With LAK on r2SCAN geometries, we obtain for a Zn atom (neighbours O at 2.05, 2.05, 2.06 and 2.37 Å; H at 1.68 Å; nearest metal Ga at 2.92 Å; 1.68 Å from the defect) at an O vacancy holding one H (charge 0; as H on metal; the missing O was bonded to 1 In, 1 Ga and 1 Zn; nearest metals Ga at 1.8 Å, Zn at 2.2 Å, In at 2.5 Å, Zn at 3.2 Å and Ga at 3.2 Å) in a-In–Ga–Zn–O with cation ratio In:Ga:Zn = 1:2:1 (remark: a learned potential made the glass; this form is never the stable one in HSE06) a net s spin on the atom (in its PAW sphere) of 0.010 electrons, a net p spin on the atom (in its PAW sphere) of 0.009 electrons and a net d spin on the atom (in its PAW sphere) of 0.002 electrons.

Calculations on a Ga atom (neighbours O at 1.89, 1.91 and 1.91 Å; nearest metal Zn at 2.97 Å; 2.06 Å from the defect) with the most spin in its sphere at an O vacancy holding one H (charge 0; as H on metal; the missing O was bonded to 3 Ga; nearest metals Ga at 2.0 Å, Ga at 2.0 Å, Ga at 2.1 Å, Ga at 3.2 Å and Ga at 3.4 Å) in amorphous Ga-Zn oxide (Ga:Zn = 5:1) with HSE06 on r2SCAN geometries (remark: a learned potential made the glass; it may ionize in a larger cell; this form is never the stable one in HSE06) yield a net s spin on the atom (in its PAW sphere) of 0.221 electrons, a net p spin on the atom (in its PAW sphere) of 0.103 electrons and a net d spin on the atom (in its PAW sphere) of 0.005 electrons.

With LAK on r2SCAN geometries, we obtain for an O atom (neighbours Ga at 1.84 Å (which has 3 O), Ga at 1.88 Å (4 O), Zn at 2.17 Å (5 O); 2.23 Å from the defect) at an O vacancy with one H 3.6 Å away (charge 0; as H on metal; the missing O was bonded to 1 In, 2 Ga and 1 Zn; the metals nearest to the vacant site are Ga at 1.8 Å, Zn at 2.7 Å, Ga at 3.0 Å, Ga at 3.4 Å and Ga at 3.7 Å) in underdense amorphous InGaZnO4 of density 4.75 g/cm³ (remark: a learned potential made the glass; this form is never the stable one in HSE06) a net s spin on the atom (in its PAW sphere) of 0.011 electrons and a net p spin on the atom (in its PAW sphere) of 0.095 electrons.

With HSE06 on r2SCAN geometries, we obtain for a Ga atom (neighbours O at 1.81, 1.83, 1.84 and 1.89 Å; nearest metal Ga at 3.01 Å; 4.98 Å from the defect) at an O vacancy holding one H (charge 0; as H on metal; the missing O was bonded to 2 Ga and 1 Zn; nearest metals Ga at 1.7 Å, Ga at 1.9 Å, Zn at 2.0 Å, Zn at 3.1 Å and Ga at 3.3 Å) in gallium zinc oxide (amorphous, 2 Ga per 1 Zn) (remark: a learned potential made the glass; it may ionize in a larger cell; this form is never the stable one in HSE06) a net s spin on the atom (in its PAW sphere) of 0.008 electrons, a net p spin on the atom (in its PAW sphere) of 0.005 electrons and a net d spin on the atom (in its PAW sphere) of 0.001 electrons.

Calculations on a Zn atom (neighbours O at 2.00, 2.00, 2.02, 2.13 and 2.23 Å; nearest metal Ga at 2.99 Å; 4.88 Å from the defect) at an O vacancy holding one H (charge 0; as H on metal; the missing O was bonded to 1 Ga and 2 Zn; nearest metals Zn at 1.7 Å, Ga at 1.9 Å, Zn at 2.3 Å, Zn at 3.2 Å and Zn at 3.4 Å) in gallium zinc oxide (amorphous, 1 Ga per 2 Zn) with r2SCAN (remark: a learned potential made the glass; it may ionize in a larger cell; this form is never the stable one in HSE06) yield a net s spin on the atom (in its PAW sphere) of 0.004 electrons, a net p spin on the atom (in its PAW sphere) of 0.003 electrons and a net d spin on the atom (in its PAW sphere) of 0.002 electrons.

With LAK on r2SCAN geometries, we obtain for an In atom (neighbours O at 2.09, 2.10, 2.14, 2.21 and 2.30 Å; nearest metal Ga at 3.13 Å; 2.06 Å from the defect) at an O vacancy (charge +1; the missing O was bonded to 1 In and 2 Ga; nearest metals Ga at 1.6 Å, In at 2.1 Å, Ga at 2.8 Å, In at 3.4 Å and Ga at 3.5 Å) in amorphous In-Ga oxide (In:Ga = 1:1) (remark: a learned potential made the glass) a net s spin on the atom (in its PAW sphere) of 0.027 electrons, a net p spin on the atom (in its PAW sphere) of 0.029 electrons and a net d spin on the atom (in its PAW sphere) of 0.013 electrons.

Calculations on an H atom (neighbours Ga at 1.59 Å (which has 3 O), Zn at 1.76 Å (3 O); nearest O at 2.61 and 2.67 Å) at an O vacancy with one H 3.3 Å away (charge 0; as H on metal; the missing O was bonded to 1 In, 1 Ga and 1 Zn; the metals nearest to the vacant site are In at 1.7 Å, Zn at 2.1 Å, In at 2.2 Å, Ga at 3.4 Å and In at 3.5 Å) in a-In–Ga–Zn–O with cation ratio In:Ga:Zn = 2:1:2 with HSE06 on r2SCAN geometries (remark: a learned potential made the glass; this form is never the stable one in HSE06) yield a net s spin on the atom (in its PAW sphere) of 0.001 electrons.

Calculations on an O atom (neighbours Zn at 2.15 Å (which has 4 O), In at 2.15 Å (6 O), In at 2.17 Å (5 O), In at 2.31 Å (3 O), Zn at 2.39 Å (5 O); 4.4 Å from the defect) at an O vacancy holding one H (charge 0; as H on metal; the missing O was bonded to 1 In, 1 Ga and 1 Zn; nearest metals Ga at 2.0 Å, In at 2.1 Å, Zn at 2.5 Å, Zn at 3.3 Å and Zn at 3.7 Å) in a-In–Ga–Zn–O with cation ratio In:Ga:Zn = 5:1:6 with LAK on r2SCAN geometries (remark: a learned potential made the glass; it may ionize in a larger cell; this form is never the stable one in HSE06) yield a net s spin on the atom (in its PAW sphere) of 0.005 electrons and a net p spin on the atom (in its PAW sphere) of 0.060 electrons.

Calculations on an In atom (neighbours O at 2.03, 2.13, 2.15, 2.20 and 2.21 Å; nearest metal Ga at 2.96 Å; 4.95 Å from the defect) at an O vacancy holding one H (charge 0; as H on metal; the missing O was bonded to 1 In, 1 Ga and 1 Zn; nearest metals Ga at 2.1 Å, Zn at 2.2 Å, In at 2.5 Å, Zn at 3.0 Å and Zn at 3.5 Å) in amorphous In-Ga-Zn oxide (In:Ga:Zn = 4:2:3) with HSE06 on r2SCAN geometries (remark: a learned potential made the glass; it may ionize in a larger cell; this form is never the stable one in HSE06) yield a net s spin on the atom (in its PAW sphere) of 0.007 electrons, a net p spin on the atom (in its PAW sphere) of 0.006 electrons and a net d spin on the atom (in its PAW sphere) of 0.004 electrons.

With r2SCAN, we obtain for a Ga atom (neighbours O at 1.84, 1.89 and 1.91 Å; nearest metal Ga at 2.76 Å; 1.7 Å from the defect) with the most spin in its sphere at an O vacancy (charge +1; the missing O was bonded to 1 Ga and 3 Zn; nearest metals Ga at 1.7 Å, Zn at 2.0 Å, Zn at 2.6 Å, Zn at 2.8 Å and Ga at 3.2 Å) in gallium zinc oxide (amorphous, 1 Ga per 5 Zn) (remark: a learned potential made the glass; this form is never the stable one in HSE06) a net s spin on the atom (in its PAW sphere) of 0.104 electrons, a net p spin on the atom (in its PAW sphere) of 0.116 electrons and a net d spin on the atom (in its PAW sphere) of 0.006 electrons.

With LAK on r2SCAN geometries, we obtain for an In atom (neighbours O at 2.16, 2.17, 2.22, 2.22, 2.26 and 2.28 Å; nearest metal Ga at 3.10 Å; 5.88 Å from the defect) at an O vacancy holding one H (charge 0; as H on metal; the missing O was bonded to 4 In; nearest metals In at 2.0 Å, In at 2.3 Å, In at 2.4 Å, Ga at 3.4 Å and Ga at 3.6 Å) in indium gallium oxide (amorphous, 1 In per 2 Ga) (remark: a learned potential made the glass; it may ionize in a larger cell; this form is never the stable one in HSE06) a net s spin on the atom (in its PAW sphere) of 0.008 electrons, a net p spin on the atom (in its PAW sphere) of 0.001 electrons and a net d spin on the atom (in its PAW sphere) of 0.000 electrons.

Calculations on a Ga atom (neighbours O at 1.85, 1.89 and 1.92 Å; H at 1.56 Å; nearest metal In at 3.05 Å; 1.56 Å from the defect) at an O vacancy holding one H (charge 0; as H on metal; the missing O was bonded to 2 In and 1 Ga; nearest metals In at 2.1 Å, Ga at 2.2 Å, In at 2.4 Å, Zn at 3.8 Å and In at 3.9 Å) in amorphous In-Ga-Zn oxide (In:Ga:Zn = 10:1:1) with LAK on r2SCAN geometries (remark: a learned potential made the glass; it may ionize in a larger cell; this form is never the stable one in HSE06) yield a net s spin on the atom (in its PAW sphere) of 0.006 electrons, a net p spin on the atom (in its PAW sphere) of 0.007 electrons and a net d spin on the atom (in its PAW sphere) of 0.003 electrons.

With LAK on r2SCAN geometries, we obtain for a Ga atom (neighbours O at 1.84, 1.89 and 1.89 Å; H at 1.60 Å; nearest metal Zn at 2.84 Å; 1.6 Å from the defect) at an O vacancy holding one H (charge 0; as H on metal; the missing O was bonded to 2 Ga and 2 Zn; nearest metals Ga at 1.7 Å, Ga at 1.9 Å, Zn at 2.2 Å, Zn at 2.4 Å and Zn at 3.5 Å) in gallium zinc oxide (amorphous, 1 Ga per 1 Zn) (remark: a learned potential made the glass; this form is never the stable one in HSE06) a net s spin on the atom (in its PAW sphere) of 0.015 electrons, a net p spin on the atom (in its PAW sphere) of 0.019 electrons and a net d spin on the atom (in its PAW sphere) of 0.003 electrons.

With LAK on r2SCAN geometries, we obtain for an In atom (neighbours O at 2.11, 2.16, 2.17, 2.18, 2.29 and 2.30 Å; nearest metal Zn at 3.25 Å; 5.13 Å from the defect) at an O vacancy with one H 2.3 Å away (charge 0; as H on metal; the missing O was bonded to 3 In and 1 Zn; the metals nearest to the vacant site are In at 1.9 Å, In at 2.0 Å, In at 2.7 Å, Zn at 2.7 Å and In at 3.4 Å) in amorphous In-Ga-Zn oxide (In:Ga:Zn = 5:1:3) (remark: a learned potential made the glass; the structure isn't a minimum in HSE06; this form is never the stable one in HSE06) a net s spin on the atom (in its PAW sphere) of 0.002 electrons, a net p spin on the atom (in its PAW sphere) of 0.002 electrons and a net d spin on the atom (in its PAW sphere) of 0.001 electrons.

Calculations on an In atom (neighbours O at 2.13, 2.14 and 2.32 Å; H at 2.38 Å; nearest metal Zn at 2.97 Å; 2.38 Å from the defect) with the most spin in its sphere at an O vacancy holding one H (charge 0; as H on metal; the missing O was bonded to 2 In and 1 Ga; nearest metals Ga at 1.8 Å, In at 2.4 Å, In at 2.5 Å, Ga at 3.1 Å and Zn at 3.2 Å) in a-In–Ga–Zn–O with cation ratio In:Ga:Zn = 3:1:2 with r2SCAN (remark: a learned potential made the glass; it may ionize in a larger cell; this form is never the stable one in HSE06) yield a net s spin on the atom (in its PAW sphere) of 0.212 electrons, a net p spin on the atom (in its PAW sphere) of 0.069 electrons and a net d spin on the atom (in its PAW sphere) of -0.001 electrons.

Calculations on an O atom (neighbours Zn at 2.04 Å (which has 4 O), In at 2.07 Å (4 O), In at 2.19 Å (5 O); 2.4 Å from the defect) at an O vacancy holding one H (charge 0; as H on metal; the missing O was bonded to 3 In; nearest metals In at 2.0 Å, In at 2.3 Å, Zn at 2.8 Å, In at 2.8 Å and Zn at 3.2 Å) in indium zinc oxide (amorphous, 1 In per 1 Zn) with LAK on r2SCAN geometries (remark: a learned potential made the glass; it may ionize in a larger cell; this form is never the stable one in HSE06) yield a net s spin on the atom (in its PAW sphere) of 0.008 electrons and a net p spin on the atom (in its PAW sphere) of 0.107 electrons.

With LAK on r2SCAN geometries, we obtain for a Ga atom (neighbours O at 1.84, 1.86 and 1.86 Å; nearest metal Ga at 2.66 Å; 1.75 Å from the defect) with the most spin in its sphere at an O vacancy with one H 3.0 Å away (charge 0; as a hydroxyl; the missing O was bonded to 1 In and 2 Ga; the metals nearest to the vacant site are Ga at 1.4 Å, In at 1.7 Å, Ga at 1.7 Å, Ga at 3.3 Å and Ga at 3.4 Å) in a-In–Ga–Zn–O with cation ratio In:Ga:Zn = 1:4:1 (remark: a learned potential made the glass; it may ionize in a larger cell) a net s spin on the atom (in its PAW sphere) of 0.097 electrons, a net p spin on the atom (in its PAW sphere) of 0.077 electrons and a net d spin on the atom (in its PAW sphere) of 0.004 electrons.

Calculations on an O atom (neighbours Zn at 1.94 Å (which has 4 O), In at 2.13 Å (4 O), In at 2.13 Å (5 O); 3.48 Å from the defect) at an O vacancy holding one H (charge 0; as H on metal; the missing O was bonded to 2 In and 1 Zn; nearest metals In at 1.9 Å, Zn at 2.0 Å, In at 2.5 Å, Ga at 3.3 Å and In at 3.5 Å) in amorphous In-Ga-Zn oxide (In:Ga:Zn = 3:1:1) with HSE06 on r2SCAN geometries (remark: a learned potential made the glass; it may ionize in a larger cell; this form is never the stable one in HSE06) yield a net s spin on the atom (in its PAW sphere) of 0.003 electrons and a net p spin on the atom (in its PAW sphere) of 0.035 electrons.

With HSE06 on r2SCAN geometries, we obtain for a Ga atom (neighbours O at 1.89 and 1.92 Å; H at 1.58 Å; nearest metal Ga at 3.03 Å; 1.2 Å from the defect) with the most spin in its sphere at an O vacancy with one H 2.1 Å away (charge 0; as H on metal; the missing O was bonded to 2 Ga; the metals nearest to the vacant site are Ga at 1.2 Å, Ga at 2.2 Å, Ga at 3.2 Å, Ga at 3.5 Å and Ga at 3.5 Å) in Ga2O3 (amorphous) (remark: a learned potential made the glass; this form is never the stable one in HSE06) a net s spin on the atom (in its PAW sphere) of 0.080 electrons, a net p spin on the atom (in its PAW sphere) of 0.157 electrons and a net d spin on the atom (in its PAW sphere) of 0.007 electrons.

Calculations on a Zn atom (neighbours O at 1.88, 1.92, 1.97 and 2.10 Å; nearest metal Zn at 2.70 Å; 6.42 Å from the defect) at an O vacancy holding one H (charge 0; as H on metal; the missing O was bonded to 1 In and 2 Zn; nearest metals Zn at 1.6 Å, In at 2.1 Å, In at 2.5 Å, Ga at 3.0 Å and Zn at 3.0 Å) in a-In–Ga–Zn–O with cation ratio In:Ga:Zn = 1:1:4 with LAK on r2SCAN geometries (remark: a learned potential made the glass; this form is never the stable one in HSE06) yield a net s spin on the atom (in its PAW sphere) of 0.001 electrons, a net p spin on the atom (in its PAW sphere) of 0.002 electrons and a net d spin on the atom (in its PAW sphere) of 0.002 electrons.

Calculations on an O atom (neighbours Zn at 2.00 Å (which has 4 O), Zn at 2.04 Å (5 O), In at 2.28 Å (5 O), Zn at 2.37 Å (4 O), In at 2.53 Å (5 O); 2.25 Å from the defect) at an O vacancy with one H 2.8 Å away (charge 0; as H on metal; the missing O was bonded to 2 In, 1 Ga and 1 Zn; the metals nearest to the vacant site are In at 1.2 Å, Zn at 1.9 Å, Ga at 2.5 Å, In at 3.2 Å and Zn at 3.4 Å) in amorphous In-Ga-Zn oxide (In:Ga:Zn = 1:3:6) with LAK on r2SCAN geometries (remark: a learned potential made the glass; it may ionize in a larger cell; this form is never the stable one in HSE06) yield a net s spin on the atom (in its PAW sphere) of 0.013 electrons and a net p spin on the atom (in its PAW sphere) of 0.071 electrons.

Calculations on an In atom (neighbours O at 2.01, 2.07, 2.11 and 2.44 Å; H at 1.82 Å; nearest metal Zn at 2.97 Å; 1.82 Å from the defect) at an O vacancy holding one H (charge 0; as H on metal; the missing O was bonded to 3 In; nearest metals In at 2.1 Å, In at 2.2 Å, In at 2.8 Å, In at 2.9 Å and In at 3.5 Å) in indium zinc oxide (amorphous, 2 In per 1 Zn) with HSE06 on r2SCAN geometries (remark: a learned potential made the glass; the structure isn't a minimum in HSE06; this form is never the stable one in HSE06) yield a net s spin on the atom (in its PAW sphere) of 0.002 electrons, a net p spin on the atom (in its PAW sphere) of 0.003 electrons and a net d spin on the atom (in its PAW sphere) of 0.001 electrons.

With HSE06 on r2SCAN geometries, we obtain for an O atom (neighbours Ga at 1.84 Å (which has 4 O), In at 2.12 Å (4 O), In at 2.18 Å (5 O); 3.22 Å from the defect) at an O vacancy with one H 2.3 Å away (charge 0; as H on metal; the missing O was bonded to 4 In; the metals nearest to the vacant site are In at 1.9 Å, In at 2.3 Å, In at 2.6 Å, In at 2.8 Å and In at 3.5 Å) in a-In–Ga–Zn–O with cation ratio In:Ga:Zn = 2:1:1 (remark: a learned potential made the glass; this form is never the stable one in HSE06) a net s spin on the atom (in its PAW sphere) of 0.007 electrons and a net p spin on the atom (in its PAW sphere) of 0.048 electrons.

Calculations on a Ga atom (neighbours O at 1.84, 1.88, 1.94, 1.95 and 2.30 Å; nearest metal Ga at 2.81 Å; 4.32 Å from the defect) at an O vacancy with one H 3.0 Å away (charge 0; as H on metal; the missing O was bonded to 3 Ga; the metals nearest to the vacant site are Ga at 1.6 Å, Ga at 1.8 Å, Ga at 2.2 Å, Ga at 3.5 Å and Ga at 3.5 Å) in amorphous In-Ga oxide (In:Ga = 1:5) with HSE06 on r2SCAN geometries (remark: a learned potential made the glass; this form is never the stable one in HSE06) yield a net s spin on the atom (in its PAW sphere) of 0.003 electrons, a net p spin on the atom (in its PAW sphere) of 0.003 electrons and a net d spin on the atom (in its PAW sphere) of 0.001 electrons.